When YCuF6 (space group No. 148) is calculated with r2SCAN, the F_vib(50 K) is 51 meV atom⁻¹, the F_vib(100 K) is 49 meV atom⁻¹, the F_vib(200 K) is 36 meV atom⁻¹, the F_vib(298 K) is 15 meV atom⁻¹, the F_vib(600 K) is -89 meV atom⁻¹ and the F_vib(1000 K) is -285 meV atom⁻¹. We ran r²SCAN+rVV10 on GeSb2Se4 (space group No. 160) and found that its F_vib(50 K) is 19 meV atom⁻¹, its F_vib(100 K) is 12 meV atom⁻¹, its F_vib(200 K) is -15 meV atom⁻¹, its F_vib(298 K) is -55 meV atom⁻¹, its F_vib(600 K) is -221 meV atom⁻¹ and its F_vib(1000 K) is -501 meV atom⁻¹.